Task: estimate the MS0 result for LaRuSi2 (space group P2_1/m, no. 11).
Answer: DOS within ~0.4 eV of EF 0.393 states/eV per atom

Task: estimate the OFR2 result for a chlorine atom occupying a carbon lattice site in anti-CdI2-type Ta2C (11.1% Cl doping).
Answer: DOS within ~0.4 eV of EF 0.376 states/eV per atom

Task: estimate the PBEsol result for the (100) surface of ScNiAlN (space group P4/nmm) (8.3 Å film).
Answer: E_surf 1.74 J/m2

Task: estimate the AM05 result for Sb substituting for Sn in ZrSnS2Se2 (space group Cc) (1 in 4).
Answer: theoretical E_gap (HOMO-LUMO) 0.000 eV

Task: estimate the HSE06 result for AcGaF6 (space group R-3m, no. 166).
Answer: enthalpy of formation -3.58 eV/atom

Q: What does HSE06 give for the (110) surface of Ag8In3 (space group C2/m) (3.7 Å film)?
A: The theoretical band gap is 0.00 eV.

Q: What does HSE06 give for Br substituting for Se (3-fold site) in AgSe3I (space group Pmna) (1 in 24)?
A: The theoretical largest gap near EF is 1.127 eV, the theoretical E_gap (HOMO-LUMO) is 1.127 eV, the net spin magnetic moment per cell is 1 μB and the maximum local spin moment is 0.395 μB.

Q: What does r²SCAN give for Hf5ZrN5 (space group C2/m, no. 12)?
A: The unit-cell parameter a is 10.10 angstrom, the lattice constant b is 4.578 angstrom and the length of lattice vector c is 6.376 angstrom.

Task: estimate the r2SCAN+D3(BJ) result for a neutral Se vacancy (site 3 of 4) in Hf3TiSe8 (space group P-3m1) (36-atom cell).
Answer: mean outward displacement of first-shell atoms from the defect site 0.371 angstrom and maximum change in position of a host atom 0.398 angstrom

Q: What does r²SCAN give for a neutral aluminum self-interstitial in CaAl2S2Se2 (space group Cccm, no. 66) (56-atom supercell) (remark: doubtful)?
A: The maximum local spin moment is 0.330 μB.

Task: estimate the LDA result for the NbCu2(100) surface (space group I4/mmm, no. 139) (5.4-Å-thick slab) (remark: doubtful: it includes the strain energy of another functional's geometry).
Answer: E_surf 2.53 J/m2

Task: estimate the r2SCAN+D3(BJ) result for a phosphorus atom occupying an oxygen lattice site (4-fold site) in orthorhombic LaScO3 (space group Pnma, no. 62) (1-in-24 replacement).
Answer: net spin magnetic moment per cell 1 μB and maximum local spin moment 0.446 μB

Task: estimate the OFR2 result for AgRa2ReS4O2 (space group I4/mmm, no. 139).
Answer: enthalpy of formation -1.29 eV/atom

Task: estimate the HSE06@PBE result for a free-standing 2D crystal of PbSnTe2 (space group Amm2, no. 38) (thickness of 2 layers).
Answer: theoretical minimum direct energy gap 0.951 eV

Task: estimate the HSE06 result for Mg2HgZnSe4 (space group I-42m).
Answer: electron effective mass m* 0.15 mₑ

Q: What does HISS give for the ordered Ga0.4Al0.6P0.2As0.8(11-20) surface (space group R3m, no. 160) (4.0-Å-thick slab)?
A: The IP is 6.30 eV.